Simulation summary

| Crystal | Symmetry | System | Method | Remark | Result |
|---|---|---|---|---|---|
| Si | - | F migration by the interstitial mechanism, diamond-cubic, charge +1 | RPA+ on HSE06's orbitals | At the lowest form or the saddle a carrier is only weakly bound, and spreads over much of the supercell; HSE06's gap at that k-point is only 0.46 eV in one structure, and the RPA is unsure at small gaps; The program warned of gap_may_close; not checked against measurements | migration barrier in all three dimensions 1.89 eV |
| SiC | - | Pt migration by the interstitial mechanism, 3C, charge +2 | HSE06 hybrid DFT | r2SCAN's value in the smaller cell, where this and the later corrections are taken, differs from the larger cell's by 0.27 eV; this method missed its lab check | migration barrier in all three dimensions 2.11 eV |
| aluminum nitride | - | interstitial As (As$_{\mathrm{i}}$) diffusion, 1- charge state | r2SCAN meta-GGA | this method missed its lab check | migration barrier in all three dimensions 1.64 eV |
| cuprite copper(I) oxide | - | interstitial H (H$_{\mathrm{i}}$) diffusion, 1- charge state | r2SCAN meta-GGA | The lowest form's or the saddle's largest moves, in the smaller cell and then in HSE06, add up to over 0.8 Å, so HSE06's value is less sure; this method missed its lab check | migration barrier in all three dimensions 0.22 eV |
| indium(III) phosphide | - | interstitial C (C$_{\mathrm{i}}$) diffusion, neutral charge state, unpaired electrons: 2 | RPA+ on r²SCAN's orbitals | If the spin changes on the way, to 0 unpaired electrons, the barrier in r2SCAN could be as low as 1.05 eV; If the spin changes on the way, to 0 unpaired electrons, the barrier in HSE06 could be as low as 1.12 eV | migration barrier in all three dimensions 1.32 eV |
| diamond-cubic carbon | - | interstitial Sn (Sn$_{\mathrm{i}}$) diffusion, 2+ charge state | HSE06 hybrid DFT | r2SCAN's barrier changed by -0.55 eV from the smaller supercell to the larger, so it may not be converged in the cell's size; In r2SCAN a form with the displaced host atom further from the guest, or the host further rearranged, lies up to 0.5 eV below the lowest compact form; In earlier runs, with structures that HSE06 relaxed itself, its barrier was 4.29 eV, so r2SCAN's may not suit this or the later methods | migration barrier in all three dimensions 4.10 eV |
| zinc telluride | - | vacancy-mediated Cd diffusion on the Zn sublattice, 2- charge state | HSE06 hybrid DFT | this method missed its lab check | migration barrier in all three dimensions 1.39 eV |
| TiO2 | P42/mnm | Ru migration by the interstitial mechanism, rutile, charge +4, unpaired electrons: 2 | HSE06 hybrid DFT | r2SCAN's barrier changed by -0.53 eV from the smaller supercell to the larger, so it may not be converged in the cell's size | 2D migration barrier in the (0 0 1) plane 1.82 eV |
| zinc-blende boron arsenide | F$\bar{4}$3m | interstitial P (P$_{\mathrm{i}}$) diffusion, 1- charge state | r2SCAN meta-GGA | - | energy barrier for three-dimensional migration 1.55 eV |
| rutile stannic oxide | - | vacancy-mediated Y diffusion on the Sn sublattice, 5- charge state | RPA+ on HSE06's orbitals | r2SCAN's barrier changed by -0.40 eV from the smaller supercell to the larger, so it may not be converged in the cell's size; The guest and the vacancy have formal charges of one sign, so they may repel, and be kept together only by the definition; r2SCAN's value in the smaller cell, where this and the later corrections are taken, differs from the larger cell's by 0.40 eV; this method missed its lab check | migration barrier in all three dimensions 2.50 eV |
| gallium(III) phosphide | - | interstitial Br (Br$_{\mathrm{i}}$) diffusion, 1- charge state | RPA+ on HSE06's orbitals | The lowest form's or the saddle's largest moves, in the smaller cell and then in HSE06, add up to over 0.8 Å, so HSE06's value is less sure; In earlier runs, with structures that HSE06 relaxed itself, its barrier was 1.02 eV, so r2SCAN's may not suit this or the later methods; not checked against measurements | migration barrier in all three dimensions 1.18 eV |
| bixbyite yttria | Ia$\bar{3}$ | vacancy-mediated N diffusion on the O sublattice, 1+ charge state | r2SCAN meta-GGA | - | energy barrier for three-dimensional migration 1.46 eV; maximum E$_{saddle}$ among steps that move the dopant 1.22 eV |
| monoclinic zirconium dioxide | P2$_1$/c | interstitial Zn (Zn$_{\mathrm{i}}$) diffusion, neutral charge state | HSE06 hybrid DFT | - | barrier to migration along, but not necessarily only along, [0 1 0] 2.65 eV |
| gallium(III) arsenide | - | interstitial Ti (Ti$_{\mathrm{i}}$) diffusion, 1+ charge state, unpaired electrons: 3 | r2SCAN meta-GGA | - | energy barrier for three-dimensional migration 1.54 eV |
| gallium(III) nitride | - | vacancy-mediated In diffusion on the Ga sublattice, 3- charge state | RPA+ on HSE06's orbitals | this method missed its lab check | migration energy barrier E$_m$ within the (0 0 1) plane 2.16 eV |
| HfSiO4 | I41/amd | Cu migration by the interstitial mechanism, zircon-type, charge +2, unpaired electrons: 1 | HSE06 hybrid DFT | - | migration barrier along [0 0 1] 0.33 eV |
| ThO2 | - | Th migration by the vacancy mechanism, fluorite-type, charge -4 | HSE06 hybrid DFT | not checked against measurements | migration energy for a nearest-neighbour jump of 3.96 Å 5.24 eV |
| zinc-blende ZnS | - | vacancy-mediated Cl diffusion on the S sublattice, 1+ charge state | RPA+ on r²SCAN's orbitals | this method missed its lab check | migration barrier in all three dimensions 3.03 eV |
| SrLu2O4 | Cmcm | O migration by the interstitial mechanism, charge: -2, path: the easiest | r²SCAN on a learned potential's paths | - | E$_m$ 0.34 eV |
| ordered crystalline IGZO | - | interstitial Li (Li$_{\mathrm{i}}$) diffusion, 1+ charge state | RPA+ on r²SCAN's orbitals | this method missed its lab check | migration barrier along [0 1 0] 0.34 eV |
| GeO2 | - | Al migration by the interstitial mechanism, α-quartz, charge +1 | HSE06 hybrid DFT | this method missed its lab check | migration barrier in all three dimensions 2.71 eV |
| α-quartz silicon dioxide | - | interstitial As (As$_{\mathrm{i}}$) diffusion, 1+ charge state | CCSD(T) embedded in RPA+ | This record's closed shell isn't the defect's lowest state; In HSE06 the form with 2 unpaired electrons is 0.06 eV lower, and its own barrier is 0.20 eV; The lowest form's or the saddle's largest moves, in the smaller cell and then in HSE06, add up to over 0.8 Å, so HSE06's value is less sure; r2SCAN's value in the smaller cell, where this and the later corrections are taken, differs from the larger cell's by 0.29 eV; In earlier runs, with structures that HSE06 relaxed itself, its barrier was 0.55 eV, so r2SCAN's may not suit this or the later methods; this method missed its lab check | migration barrier along [0 0 1] 0.37 eV |
| rhombohedral LaGaO3 | R-3c | O migration by the vacancy mechanism, charge: -2, path: the easiest | r²SCAN on a learned potential's paths | - | E$_m$ 0.37 eV |
| pyrochlore gadolinium ruthenate | - | migration of the Gd vacancy, ion charge: 3, path: the easiest | r²SCAN on a learned potential's paths | - | E$_m$ 2.59 eV |